Task: estimate the PET-OMAD-S (machine-learned potential) result for MgCu2HfSe4 (I-4).
Answer: elastic stiffness coefficient c44 17.39 GPa, Hill-averaged Poisson ratio 0.397, polycrystalline longitudinal sound velocity 3.744 km/s, polycrystalline shear wave velocity 1.548 km/s and Debye temperature from elastic constants 182.6 K

Task: estimate the GGA-PBEsol result for TiNi5 (Cmmm).
Answer: volume 11.0 Å^3/atom

Q: What does r²SCAN give for PtLi5 (C2/m)?
A: The volume is 16.2 Å^3/atom.

Task: estimate the GGA-PBEsol result for NaLaHf2O6 (R3).
Answer: bulk modulus B 151 GPa